Calculated properties

r²SCAN run on Heusler Co₂HfGa finished: largest spin moment within a sphere = 1.21 μB
r²SCAN run on C₁₀H₁₂N₄O₄ [P2₁, monoclinic] finished: r2SCAN gap without the coupling = 3.93 eV
r²SCAN run on NbCuGa [P2₁/m, monoclinic] finished: formation energy = -0.22 eV/atom
r²SCAN run on SrAg3Sn [Cm] finished: states at the Fermi level per eV per atom of its element (Sr 4d) = 0.45, states at the Fermi level per eV per atom of its element (Ag 4d) = 0.041, states at the Fermi level per eV per atom of its element (Sn 5s) = 0.076, states at the Fermi level per eV per atom of its element (Sn 5p) = 0.53
r²SCAN run on Na₂LaBiO₄ [P2/m, monoclinic] finished: quadrupole coupling size (Bi) = 88.8 MHz, highest NQR line (Bi) = 14.4 MHz
r²SCAN run on RbCd(SCN)₃ [P2₁/c, monoclinic] finished: distance to the next valence band = 0.00 eV
r²SCAN run on EuAlSn [P63/mmc] finished: resistivity times mean free path along worst axis = 114 ×10⁻¹⁶ Ω m², spin polarisation of current = 39 %
r²SCAN run on ZrCrSi [Pnma, orthorhombic] finished: elastic constant (C11) = 256 GPa, elastic constant (C12) = 95.1 GPa, elastic constant (C13) = 52.2 GPa, elastic constant (C22) = 163 GPa, elastic constant (C23) = 85.7 GPa, elastic constant (C33) = 257 GPa
r²SCAN+U run on MnO(SO4) [P-1] finished: electron mass (along c) = 0.34 m_e, electron mass (at 15° from the normal to the bc plane) = 25 m_e
r²SCAN run on IrPdAl4 [C2/m] finished: nearest neighbours (Al–Al) = 2.62 Å, nearest neighbours (Ir–Al) = 2.65 Å, nearest neighbours (Pd–Al) = 2.69 Å
r²SCAN+rVV10 run on C₁₇H₁₂BrFN₂O₂ [P1̄, triclinic] finished: hole mass (at 12° from [1−10]) = 1.3 m_e, hole mass (at 22° from a) = 6.0 m_e
r²SCAN run on LaEu₂PdPt₂Pb₃ [Amm2, orthorhombic] finished: electrons per atom (filled shells, Pb 6s) = 1.5, band centre from the Fermi level (filled shells, Pb 6s) = -8.85 eV, electrons per atom (filled shells, Pb 6p) = 2.6, band centre from the Fermi level (filled shells, Pb 6p) = -2.51 eV
HSE run on Tl₂MnZr₂Se₆ [C2/m, monoclinic] finished: calculated least direct gap = 1.36 eV, calculated band gap with spin-orbit coupling = 1.21 eV
r²SCAN run on YNb2Ru5B2 [Cmmm] finished: permittivity at 633 nm (ε1) = 19, permittivity at 633 nm (ε2) = 30
r²SCAN shifted to the HSE06 gap run on Rb₃CuO₃ [P1̄, triclinic] finished: calculated onset above band gap = 0.00 eV, onset of direct absorption at 10 per μm = 2.70 eV, direct absorption at 589 nm = 0.00 per μm, efficiency of an ideal solar cell 0.5 μm thick by direct absorption = 9.4 %
r²SCAN+SOC run on KAuCl₄ [P2₁/c, monoclinic] finished: valence spin splitting = 0.00 meV, valence spin splitting coefficient α = 0.00 eV Å, conduction spin splitting = 0.00 meV, conduction spin splitting coefficient α = 0.00 eV Å
r²SCAN run on GaBF₄ [I4̄2m, tetragonal] finished: electron effective mass = 0.92 m_e
r²SCAN+rVV10 run on K4La3YS8 [R-3m] finished: electron density of states mass = 0.74 m_e, effective density of conduction states at 300 K = 1.6e+19 per cm³, distance to the next conduction band = 0.06 eV, hole mass = 1.4 m_e, hole density of states mass = 2.4 m_e, effective density of valence states at 300 K = 9.2e+19 per cm³
r²SCAN run on SrMnAsF [P4/nmm, tetragonal] finished: electron density of states mass = 5.3 m_e, effective density of conduction states at 300 K = 3.1e+20 per cm³, distance to the next conduction band of its spin = 0.00 eV, hole mass = 0.66 m_e, hole density of states mass = 3.5 m_e, effective density of valence states at 300 K = 1.6e+20 per cm³
r²SCAN+rVV10 shifted to the HSE06 gap run on Rb₂CuAlP₂ [Ibam, orthorhombic] finished: refractive index at 589 nm (along a) = 3.16, refractive index at 589 nm (along b) = 2.88, refractive index at 589 nm (along c) = 3.21
HSE run on ZrMo₂O₈ [P3̄m1, trigonal] finished: calculated least direct gap = 4.69 eV, calculated band gap with spin-orbit coupling = 4.59 eV
r²SCAN run on D019 Zr₃Al finished: mean interband ε2 from 800 to 2500 nm = 50
r²SCAN run on Ag₂BeGeSe₄ [I4̄, tetragonal] finished: shear modulus = 18.5 GPa, Young's modulus = 50.2 GPa, Poisson ratio = 0.36, density = 5.53 g/cm³, hydrostatic bulk modulus = 58.9 GPa, universal anisotropy index = 0.61
r²SCAN+rVV10 run on KCaCl3 [Pm-3m] finished: electron density of states mass = 0.46 m_e, effective density of conduction states at 300 K = 7.9e+18 per cm³, distance to the next conduction band = 0.71 eV, hole mass = 2.3 m_e, hole density of states mass = 8.8 m_e, effective density of valence states at 300 K = 6.6e+20 per cm³
r²SCAN run on Sr₂YCu₃O₇ [Pmmm, orthorhombic] finished: field gradient Vzz (Sr) = 5.31 ×10²¹ V/m², field gradient's asymmetry (Sr) = 0.86, quadrupole coupling size (Sr) = 39.2 MHz, highest NQR line (Sr) = 6.12 MHz, field gradient Vzz (Y) = -3.69 ×10²¹ V/m², field gradient's asymmetry (Y) = 0.27
r²SCAN+rVV10 run on Ge₄TeSe₃ [Pmn2₁, orthorhombic] finished: distance to the next valence band = 0.01 eV
r²SCAN+rVV10 run on SeBr₂ [Fd3̄m, cubic] finished: formation energy = 0.10 eV/atom
r²SCAN run on Mg2Rh2In3 [C2/m] finished: absorption of a small sphere in water (400 to 700 nm) = 18 μm²/μm³, absorption of a small sphere in water (700 to 1350 nm) = 6.1 μm²/μm³
r²SCAN run on Sc₅Pt₄Sn [P4/mmm, tetragonal] finished: formation energy = -1.16 eV/atom
r²SCAN+SOC run on CsPbBr3 [P4/mbm] finished: valence spin splitting = 0.00 meV, valence spin splitting coefficient α = 0.00 eV Å, conduction spin splitting = 0.00 meV, conduction spin splitting coefficient α = 0.00 eV Å
r²SCAN+rVV10 run on Y6SnTe2Se3 [C2/m] finished: elastic constant (C44) = 61.9 GPa, elastic constant (C55) = 61.8 GPa, elastic constant (C66) = 43.3 GPa, elastic constant (C15) = -24.2 GPa, elastic constant (C25) = 24.3 GPa, elastic constant (C35) = 0.2 GPa
r²SCAN run on Ca3Au8Sb3 [C2/m], 121Sb Mössbauer spectrum finished: mean isomer shift against InSb = -0.10 mm/s